1. SrCaHf₂O₆ [No. 121], -3.6% biaxial strain in the (001) plane: r²SCAN E_strain 36.83 meV per atom, half-trace of the in-plane stress tensor (compression negative) -13.04 GPa
2. Sc₂AlGaO₆ [No. 146], +3.6% biaxial strain in the (0001) plane: PET-OMAD-S (machine-learned potential) E_strain 32.77 meV per atom, half-trace of the in-plane stress tensor (compression negative) 13.82 GPa
3. In₂SbAs [No. 115], +3% uniaxial strain along [001]: MACE-MPA-0 (machine-learned potential) E_strain 2.678 meV per atom, stress along the uniaxial loading direction (positive for tension) 0.902 GPa
4. TaNbO₅ [No. 25], +3.6% shear strain between [100] and [010]: PBEsol E_strain 1.146 meV per atom, τ 0.731 GPa
5. gray As [No. 166], +1.2% uniaxial strain along [1-100]: LDA E_strain 1.104 meV per atom, stress along the uniaxial loading direction (positive for tension) 1.414 GPa
6. KFeCr₂O₈ [No. 12], -1% biaxial strain in the (001) plane: SevenNet-l3i5 (machine-learned potential) E_strain 0.748 meV per atom, half-trace of the in-plane stress tensor (compression negative) -0.732 GPa
7. NbSiC₂ [No. 160], +3.6% shear strain between [11-20] and [1-100]: SevenNet-l3i5 (machine-learned potential) E_strain 4.551 meV per atom, τ 3.267 GPa
8. CsRbHfF₆ [No. 156], +2% uniaxial strain along [11-20]: PBE E_strain 0.594 meV per atom, stress along the uniaxial loading direction (positive for tension) 0.477 GPa
9. Li₃Bi [No. 194], +0.8% uniaxial strain along [11-20]: PET-OMat-S (machine-learned potential) E_strain 0.247 meV per atom, stress along the uniaxial loading direction (positive for tension) 0.468 GPa
10. PtPd3Ge4 [Pm], -3% biaxial strain in the (001) plane: MACE-MPA-0 (machine-learned potential) E_strain 15.28 meV per atom, half-trace of the in-plane stress tensor (compression negative) -5.034 GPa
11. HfZrTiN₃ [No. 156], +1% uniaxial strain along [0001], other dimensions held: SevenNet-l3i5 (machine-learned potential) E_strain 1.402 meV per atom, stress along the uniaxial loading direction (positive for tension) 3.994 GPa
12. Ga₅As₄Sb [No. 160], -1.2% uniaxial strain along [0001]: GFN1-xTB (tight binding) E_strain 1.055 meV per atom, stress along the uniaxial loading direction (positive for tension) -1.120 GPa
13. In₂Ga₂PAs₂Sb [No. 25], -1.6% uniaxial strain along [001]: revPBE+D3(BJ) E_strain 1.121 meV per atom, stress along the uniaxial loading direction (positive for tension) -0.852 GPa
14. ZnSe [No. 129], +3% biaxial strain in the (001) plane: PBEsol+D3(BJ)-ATM E_strain 7.664 meV per atom, half-trace of the in-plane stress tensor (compression negative) 1.954 GPa
15. HfCrFe₂ [No. 123], -3.6% uniaxial strain along [001], other dimensions held: PET-MAD-S 1.6 (machine-learned potential) E_strain 19.07 meV per atom, stress along the uniaxial loading direction (positive for tension) -12.91 GPa
16. MoSe₂, ultrathin sheet, +0.5% uniaxial strain in its plane, at right angles to a shortest lattice vector: GFN1-xTB (tight binding) E_strain 0.188 meV per atom, uniaxial stress as force per unit width (positive for tension) 0.364 N/m
17. HfO2 [P42/nmc], -3% biaxial strain in the (110) plane, other dimensions held: revPBE E_strain 29.19 meV per atom, half-trace of the in-plane stress tensor (compression negative) -14.44 GPa
18. Bi₂O₂Se [No. 139], -3% uniaxial strain along [001]: PBEsol E_strain 6.046 meV per atom, stress along the uniaxial loading direction (positive for tension) -3.407 GPa
19. chalcopyrite CdGeP₂ [No. 122], +1.5% uniaxial strain along [100]: r²SCAN E_strain 1.140 meV per atom, stress along the uniaxial loading direction (positive for tension) 1.132 GPa
20. CoNiGeSi [P21], -1% biaxial strain in the (001) plane: PET-OMat-S (machine-learned potential) E_strain 1.722 meV per atom, half-trace of the in-plane stress tensor (compression negative) -2.319 GPa
21. Ga₄Sb₃As [No. 8], -1% biaxial strain in the (001) plane: PBE E_strain 1.850 meV per atom, half-trace of the in-plane stress tensor (compression negative) -0.967 GPa
22. Sn2SSe, sheet, +2.4% uniaxial strain along a shortest lattice vector, other dimensions held: rev-vdW-DF2 E_strain 3.418 meV per atom, uniaxial stress as force per unit width (positive for tension) 1.056 N/m
23. InGaSe₂ [No. 160], -1% biaxial strain in the (0001) plane: PET-MAD-S 1.6+D3(BJ) (machine-learned potential) E_strain 1.538 meV per atom, half-trace of the in-plane stress tensor (compression negative) -0.984 GPa
24. MgCd₃ZnTe₅ [No. 8], +2% biaxial strain in the (001) plane, other dimensions held: SevenNet-l3i5 (machine-learned potential) E_strain 6.598 meV per atom, half-trace of the in-plane stress tensor (compression negative) 1.457 GPa
25. Nb3RuN4 [P3m1], +0.75% biaxial strain in the (0001) plane: MACE-MPA-0 (machine-learned potential) (remark: doubtful: it relaxed to a cell whose proportions differ from the given one's by over 8%) E_strain 0.930 meV per atom, half-trace of the in-plane stress tensor (compression negative) 1.665 GPa
26. PtPdSi₂ [No. 31], -3% biaxial strain in the (001) plane: SevenNet-0 (machine-learned potential) E_strain 10.77 meV per atom, half-trace of the in-plane stress tensor (compression negative) -3.795 GPa
27. CoAgCu₂Al₆ [No. 156], +2.25% shear strain between [1-100] and [11-20]: PET-OMAD-S (machine-learned potential) E_strain 1.336 meV per atom, τ 1.279 GPa
28. B1 AgCl, -0.75% uniaxial strain along [110]: PBEsol+D3 E_strain 0.085 meV per atom, stress along the uniaxial loading direction (positive for tension) -0.164 GPa
29. ZrTaCN [No. 160], +3% biaxial strain in the (0001) plane: PET-OMat-S (machine-learned potential) E_strain 29.95 meV per atom, half-trace of the in-plane stress tensor (compression negative) 13.23 GPa
30. AlAs, +2% biaxial strain in the (111) plane, other dimensions held: WC E_strain 9.847 meV per atom, half-trace of the in-plane stress tensor (compression negative) 3.244 GPa
31. IrNi₂Cu₂Al₅ [No. 8], +2% biaxial strain in the (001) plane: PET-OMat-S (machine-learned potential) E_strain 8.374 meV per atom, half-trace of the in-plane stress tensor (compression negative) 4.720 GPa
32. hexagonal La₂O₃, +1.5% uniaxial strain along [1-100], other dimensions held: MACE-MPA-0 (machine-learned potential) E_strain 2.053 meV per atom, stress along the uniaxial loading direction (positive for tension) 2.611 GPa